TaZrZn (space group No. 67) by DFT (PBEsol) => ρ_calc 10.54 g/cm3, avg. NN distance rNN 2.774 Å, a-axis lattice constant 3.916 Å, cell parameter along the b axis 4.195 Å, c-axis lattice parameter 12.95 Å, average distance from the Zn site to its 14 nearest neighbors 2.967 Å
Zn3MgSe2Te2 (space group No. 6) by HSE06 hybrid DFT => ρ_calc 4.881 g/cm3, avg. NN distance rNN 2.531 Å, a-axis lattice constant 7.331 Å, cell parameter along the b axis 4.242 Å, c-axis lattice parameter 7.359 Å, interaxial angle β in the conventional cell 109.6 deg